Calculated properties

Formula	Symmetry	Case	Theory	Remark	Result
Y3Fe4Rh2Si6	I4/mmm	-	r2SCAN meta-GGA	-	E_f -0.8 eV atom⁻¹
TcMn₂O₆	P-31m	-	r²SCANh	-	E_f -1.9 eV atom⁻¹
WIrAg₂O₆	P-1	-	r2SCAN meta-GGA	-	E_f -1.2 eV atom⁻¹
Ga₃Ca₃As₄	P-3m1	-	r2SCAN meta-GGA	-	density 4.48 g/cm³; signed distance to the hull of all other phases (positive above) 249 meV/atom; atomization energy per atom 3.33 eV atom⁻¹; electronic DOS g(EF) 0.29 per eV per atom
InTcNbSc	I-4m2	-	r2SCAN meta-GGA	-	maximum atomic magnetic moment μ_max 1.20 μB; volume magnetization μ0M 0.09 T; spin polarization ratio at the Fermi energy (absolute value) 45 %
ZnGaAsPo	P63mc	-	r2SCAN meta-GGA	-	density 6.46 g/cm³; signed distance to the hull of all other phases (positive above) 88 meV/atom; atomization energy per atom 2.64 eV atom⁻¹; electronic DOS g(EF) 0.02 per eV per atom
NbSbO₅	P2₁/c	NSP calculation	r²SCAN+rVV10	-	atomic volume 12 A^3/atom
MoTi₃C₄	R-3m	-	r2SCAN meta-GGA	-	bulk modulus B0 286 GPa
Sr2N3H	Cc	-	HSE06 hybrid DFT	-	calculated minimum direct band gap 2.02 eV; density 4.09 g/cm³; signed distance to the hull of all other phases (positive above) 18 meV/atom
CuCoO₅As	P-1	-	r²SCAN+U+rVV10	the magnetic order is undecided	maximum atomic magnetic moment μ_max 2.99 μB; volume magnetization μ0M 0.00 T; spin polarization ratio at the Fermi energy (absolute value) 0.00 %; FM stabilisation energy against the most favourable competing order -53 meV per magnetic atom
InPd₃Si₄	Cm	-	r2SCAN meta-GGA	-	E_f -0.3 eV atom⁻¹
CrP₂O₇	P2₁	-	r²SCAN+U	-	maximum atomic magnetic moment μ_max 1.76 μB; volume magnetization μ0M 0.19 T; FM stabilisation energy against the most favourable competing order 4 meV per magnetic atom
Fe₂SBr₂	Pc	-	r²SCAN+rVV10	the magnetic order is undecided	magnetization M 0.0 μ_B/atom
(0001)-oriented Ga₂PtPd₃Sc₂ surface	P3m1	-	r2SCAN meta-GGA	-	E_surf 1.3 J/m2
Zn₂CaO₃	Imm2	-	r2SCAN meta-GGA	-	calculated minimum direct band gap 1.43 eV
Fe₃GdB₂	P6/mmm	-	r2SCAN meta-GGA	-	maximum atomic magnetic moment μ_max 7.31 μB; volume magnetization μ0M 0.35 T; spin polarization ratio at the Fermi energy (absolute value) 55 %; FM stabilisation energy against the most favourable competing order -104 meV per magnetic atom
(110)-oriented MoGaZn₂N₄ surface	Pmn2₁	-	r2SCAN meta-GGA	-	E_surf 0.9 J/m2
InSbSe	Pm	-	the RPA on a reaction (on r²SCAN's orbitals)	-	RPA energy of the decomposition reaction yielding solid selenium 0.82 eV per Se atom
AcAs	Pm-3m	-	HSE06 hybrid DFT	-	calculated VBM–CBM gap 0.0 eV
Co₆B	Cmcm	-	r2SCAN meta-GGA	the magnetic order is undecided	volume magnetization μ0M 1.64 T; spin polarization ratio at the Fermi energy (absolute value) 64 %; FM stabilisation energy against the most favourable competing order 0.0 meV per magnetic atom
Mg₃Sr₂O₅	Pmmn	-	r2SCAN meta-GGA	-	E_f -2.9 eV atom⁻¹
BaB₆O	P4/mmm	-	r2SCAN meta-GGA	-	G 70.7 GPa; Young's modulus 182 GPa
Ni2O	Pn-3m	u: 13.0, double counting: following, bands: r2scan, kelvin: 600	r²SCAN+DMFT at 600 K with U = 13 eV, paramagnetic	-	PM-state E_gap (DMFT) 0.0 eV; DMFT long-time local moment along one axis in the paramagnetic state, maximum over sites 0.36 μB; maximum DMFT instantaneous local moment √⟨m_z²⟩ 0.98 μB
(201)-oriented HgBaNaSb surface	P4/nmm	-	r2SCAN meta-GGA	-	E_surf 0.4 J/m2